When the first transition state in the aqueous cleavage of the Si-Si bond of SiH(OSiH3)(SiH3)-SiH3 (a cluster model of silicon's native oxide) by water (helped by NH3) (3 further explicit waters, etchant at 1 mol/L, associative path; at this point: Si-O forms and H transfer) is calculated with B3LYP-D4/C-PCM, the Si-Si bond distance (bond to the leaving group) is 2.343 angstrom, the imaginary frequency magnitude is 770 cm⁻¹, the d(Si–O) of the forming bond is 2.466 angstrom and the ∠(forming bond, bond to LG) is 78 degrees.
We ran B3LYP-D4/C-PCM on the third transition state in the aqueous cleavage of the Si-Si bond of SiF2-Si on an edge of a ten-atom cage cut from silicon and capped with H, as on a (100) face (a cluster model of silicon) by HF2⁻ with NH4⁺ (3 further explicit waters, etchant at 1 mol/L, its parts already together, associative path; at this point: Si-O forms and H transfer) and found that its Si-Si bond distance (bond to the leaving group) is 5.868 angstrom and its imaginary frequency magnitude is 715 cm⁻¹.
We ran B3LYP-D4/C-PCM on the first saddle point on the aqueous pathway for Si-Si bond cleavage in SiF3-SiH2F (Si cluster model) by H₂O (3 further explicit waters, in pure water, associative path; at this point: Si-O forms and H transfer) and found that its Si-Si bond distance (bond to the leaving group) is 2.351 angstrom, its imaginary frequency magnitude is 168 cm⁻¹, its d(Si–O) of the forming bond is 2.305 angstrom and its ∠(forming bond, bond to LG) is 177 degrees.
We ran B3LYP-D4/C-PCM on the second intermediate in the aqueous cleavage of the Si-Si bond of SiH(OSiH3)(SiH3)-SiH3 (a cluster model of silicon's native oxide) by F⁻ with NH4⁺ (3 further explicit waters, etchant at 1 mol/L, its parts already together, associative path; at this point: with the bond broken and a new group on the center) and found that its Si-Si bond distance (bond to the leaving group) is 3.096 angstrom, its silicon–fluorine distance in the new bond is 1.667 angstrom and its ∠(new ligand–central atom–leaving group) is 164 degrees.
When the second intermediate in the aqueous cleavage of the Si-Si bond of SiF3-Si(SiH3)(GeH3)2 (a cluster model of SiGe) by F⁻ (3 further explicit waters, etchant at 1 mol/L, associative path; at this point: adduct) is calculated with B3LYP-D4/C-PCM, the Si-Si bond distance (bond to the leaving group) is 2.418 angstrom, the silicon–oxygen distance in the new bond is 1.984 angstrom and the ∠(new ligand–central atom–leaving group) is 92 degrees.
When the third intermediate in the aqueous cleavage of the Si-Si bond of SiH3-SiH3 (a cluster model of silicon) by F⁻ (2 further explicit waters, etchant at 1 mol/L, associative path; at this point: with the bond broken and a new group on the center) is calculated with B3LYP-D4/C-PCM, the Si-Si bond distance (bond to the leaving group) is 4.144 angstrom.
We ran B3LYP-D4/C-PCM on the third transition state in the aqueous cleavage of the Si-Si bond of SiH(OH)-SiH2 in the ring SiH(OH)(SiH2)5 (a cluster model of amorphous silicon) by OH⁻ (3 further explicit waters, etchant at 1 mol/L, associative path; at this point: H transfer) and found that its Si-Si bond distance (bond to the leaving group) is 4.140 angstrom and its imaginary frequency magnitude is 1127 cm⁻¹.
We ran B3LYP-D4/C-PCM on the second transition state in the aqueous cleavage of the Si-Si bond of Si(SiH3)3-SiH3 (a cluster model of silicon) by OH⁻ with N(CH3)4⁺ (3 further explicit waters, etchant at 1 mol/L, its parts already together, associative path; at this point: Si-Si breaks) and found that its Si-Si bond distance (bond to the leaving group) is 2.740 angstrom and its imaginary frequency magnitude is 81 cm⁻¹.
When the second TS in the oxidation of the Si-Si linkage of the Si(OH)3-Si(SiH3)3 Si cluster by anionic HO2⁻ in aqueous solution (3 further explicit waters, etchant at 1 mol/L, multistep oxidation; at this point: Si-O forms, Si-Si breaks, O-O breaks and H transfer) is calculated with B3LYP-D4/C-PCM, the Si-Si bond distance (bond to the leaving group) is 2.533 angstrom and the imaginary frequency magnitude is 359 cm⁻¹.